Simulation summary

formula & space group & case & functional & formation energy [eV/atom] \\
\hline
YMgSn & P-62m & - & r2SCAN & -0.61 \\
monoclinic Fe5CoAl6 & #10 & - & r2SCAN & -0.24 \\
Mn6Ni16As7 & Fm-3m & - & r2SCAN & -0.30 \\
orthorhombic TiWB2 & #38 & - & r2SCAN & -0.82 \\
Fe4Pt & I4/m & - & r2SCAN & -0.17 \\
ScAsO4 & P2/c & no spin & HSE06 & -2.27 \\
monoclinic Zr2Ti2Co2In5 & #10 & - & r2SCAN & -0.34 \\
Ba8SnGe7O24 & P1 & - & HSE06 & -2.32 \\